compound & symmetry & case & method & result \\
\hline
SrVSb$_{2}$ & #166 & - & r2SCAN+SOC & density of states within about 0.2 eV of the Fermi energy 0.676 states/eV per atom; max. atomic spin moment m$_{s}$ 1.849 μB; largest absolute orbital contribution to an atom's magnetic moment 0.047 μB \\
Rb2CdSiTe4 & I-42m & - & DFT (r2SCAN) & elastic stiffness c13 8.15 GPa; elastic stiffness c33 53.12 GPa; elastic stiffness c44 7.85 GPa; Poisson's ratio (Voigt–Reuss–Hill average) 0.272; polycrystalline longitudinal elastic wave velocity v$_{l}$ 2.572 km/s; polycrystalline transverse sound velocity 1.439 km/s \\
AgCNTe & #58 & - & hybrid DFT (HSE06) & theoretical direct band gap 2.817 eV; median energy of optical transitions 6.531 eV \\
Ti$_{2}$Zr$_{2}$O & #123 & (110) in-plane biaxial strain of +1.6%, no out-of-plane cell relaxation & MACE-MPA-0 (machine-learned potential) & E$_{strained}$ − E$_{unstrained}$ 8.238 meV/atom; average of the two in-plane principal stresses (tension taken as positive) 4.727 GPa \\
ordered BiSe$_{0.2}$S$_{0.8}$ & #71 & - & DFT-PBEsol & density of states within about 0.2 eV of the Fermi energy 0.537 states/eV per atom \\
CuPt & #51 & - & SevenNet-l3i5 (machine-learned potential) & average volume per atom 13.8 Å³ per atom \\
ordered InSe$_{0.5}$S$_{0.5}$ & #10 & - & DD-RSH-CAM & theoretical direct band gap 1.889 eV \\
RuK2F6 & P-3m1 & - & DFT-PBEsol & density of states within about 0.2 eV of the Fermi energy 0.820 states/eV per atom; near-E$_{F}$ spin polarization -100 %; max. atomic spin moment m$_{s}$ 1.506 μB \\